First-principles data

With r2SCAN, we obtain for TiO₂ (titanium oxide) [P4₂/mnm] (rutile-type, [010] shear of (001) planes, otherwise stress-free) a small-strain shear modulus of 128 GPa.
With r2SCAN, we obtain for Ru2Al3 [I4/mmm] (Os2Al3-type structure, in shear on (001) along [010], other stresses relaxed) a small-strain shear modulus of 125 GPa.
With r2SCAN, we obtain for RuSi (ruthenium silicide) [Pm3̄m] (under (110)[001] shear, all other stress components relaxed) a small-strain shear modulus of 75 GPa.